Computed values

* gas-phase ligand transfer Ir(acac)(CO)2 + TiCl4 -> IrCl(CO)2 + Ti(acac)Cl3, acac: acetylacetonate: ωB97X-D3(BJ) TS entropy at 298 K and 1 bar relative to separated reactants (singlet pathway, step 2 of 2) -190.6 J/(mol K), vibrational zero-point term in H(TS) − H(separated reactants) for elementary step 2 of 2 along the singlet route 1.4 kJ mol⁻¹
* gas-phase reaction RuCp2 + Si(NH2)(OSiH3)3 → Ru(NH2)Cp + Si(OSiH3)3(cyclo[CHCHCHCHCH]), second reactant: a molecular model of an amino group on oxide; surface modeled: silicon oxynitride: ωB97X-D3(BJ) (remark: another of the model's groups binds in the highest saddle, which may lie too low) TS entropy at 298 K and 1 bar relative to separated reactants (singlet pathway, step 2 of 2) -243.3 J/(mol K), vibrational zero-point term in H(TS) − H(separated reactants) for elementary step 2 of 2 along the singlet route 10.3 kJ mol⁻¹
* the gas-phase ligand exchange Rh(EtCp)(CO)2 + AlCl3 → RhCl(CO)2 + Al(EtCp)Cl2: ωB97X-D3(BJ) TS entropy at 298 K and 1 bar relative to separated reactants (singlet pathway, step 2 of 2) -195.2 J/(mol K), vibrational zero-point term in H(TS) − H(separated reactants) for elementary step 2 of 2 along the singlet route 1.0 kJ mol⁻¹
* gas-phase ligand exchange Hf(N(CH3)2)3Cp + AlH3 → HfH(N(CH3)2)3 + AlH2Cp: ωB97X-D3(BJ) TS entropy at 298 K and 1 bar relative to separated reactants (singlet pathway, step 1 of 2) -166.0 J/(mol K), vibrational zero-point term in H(TS) − H(separated reactants) for elementary step 1 of 2 along the singlet route 10.2 kJ mol⁻¹
* the gas-phase protolysis SiH(N(CH3)2)3 + HI → SiHI(N(CH3)2)2 + HN(CH3)2: ωB97X-D3(BJ) TS entropy at 298 K and 1 bar relative to separated reactants (singlet pathway, step 2 of 2) -166.8 J/(mol K), vibrational zero-point term in H(TS) − H(separated reactants) for elementary step 2 of 2 along the singlet route 26.6 kJ mol⁻¹
* gas-phase ligand transfer Ir(acac)(CO)2 + AlH(CH3)2 -> IrH(CO)2 + Al(acac)(CH3)2, acac: acetylacetonate: ωB97X-D3(BJ) TS entropy at 298 K and 1 bar relative to separated reactants (singlet pathway, step 1 of 2) -193.8 J/(mol K), vibrational zero-point term in H(TS) − H(separated reactants) for elementary step 1 of 2 along the singlet route 5.8 kJ mol⁻¹
* gas-phase ligand exchange CoCp2 + Al(CH3)3 → Co(CH3)Cp + Al(CH3)2Cp: ωB97X-D3(BJ) transition-state entropy at 298 K and 1 bar (relative to the separated reactants, quartet path, step 1 of 2) -167.8 J/(mol K), zero-point contribution to the transition-state enthalpy (relative to the separated reactants, quartet path, step 1 of 2) 8.6 kJ/mol
* the gas-phase silylation Mo(N(CH3)2)4 + SiH2Cl2 → Mo(N(CH3)2)3(SiHCl2) + HN(CH3)2: ωB97X-D3(BJ) TS entropy at 298 K and 1 bar relative to separated reactants (singlet pathway, step 1 of 2) -154.4 J/(mol K), vibrational zero-point term in H(TS) − H(separated reactants) for elementary step 1 of 2 along the singlet route -1.9 kJ mol⁻¹
* vapor-phase silylation Pt(CH3)2(1,5-cod) + SiH2Cl2 → Pt(SiHCl2)(CH3)(1,5-cod) + CH4, cod: 1,5-cyclooctadiene: ωB97X-D3(BJ) TS entropy at 298 K and 1 bar relative to separated reactants (singlet pathway, step 2 of 2) -188.1 J/(mol K), vibrational zero-point term in H(TS) − H(separated reactants) for elementary step 2 of 2 along the singlet route 5.8 kJ mol⁻¹
* protonolysis reaction Ta(OH)2I3(g) + H2O(g) → Ta(OH)3I2(g) + HI(g): ωB97X-D3(BJ) TS entropy at 298 K and 1 bar relative to separated reactants (singlet pathway, step 1 of 2) -161.9 J/(mol K), vibrational zero-point term in H(TS) − H(separated reactants) for elementary step 1 of 2 along the singlet route 7.2 kJ mol⁻¹
* gas-phase oxidative addition Mo(EtCp)2 + SiH4 → MoH(EtCp)2(SiH3): ωB97X-D3(BJ) transition-state entropy at 298 K and 1 bar (relative to the separated reactants, triplet path) -159.8 J/(mol K), zero-point contribution to the transition-state enthalpy (relative to the separated reactants, triplet path) 7.0 kJ/mol
* gas-phase protolysis Pt(MeCp)(CH3)2Cl + HCl → Pt(MeCp)(CH3)Cl2 + CH4: ωB97X-D3(BJ) TS entropy at 298 K and 1 bar relative to separated reactants (singlet pathway, step 1 of 2) -152.7 J/(mol K), vibrational zero-point term in H(TS) − H(separated reactants) for elementary step 1 of 2 along the singlet route 1.1 kJ mol⁻¹
* the gas-phase silylation Rh(Me-amd)(CO)2 + SiH4 → Rh(SiH3)(CO)2 + HMe-amd, HMe-amd: N,N'-dimethylacetamidine, Me-amd: N,N'-dimethylacetamidinate: ωB97X-D3(BJ) activation entropy ΔS‡ at 298 K and 1 bar relative to the separated reactants, singlet path -143.0 J/(mol K), zero-point contribution to the transition-state enthalpy relative to the separated reactants, singlet path 0.8 kJ mol⁻¹
* gas-phase silyl group transfer between Pt(CH3)2(CO)2 and Si2H6 producing Pt(SiH3)(CH3)(CO)2 and SiH3CH3: ωB97X-D3(BJ) TS entropy at 298 K and 1 bar relative to separated reactants (singlet pathway, step 1 of 2) -180.4 J/(mol K), vibrational zero-point term in H(TS) − H(separated reactants) for elementary step 1 of 2 along the singlet route 8.7 kJ mol⁻¹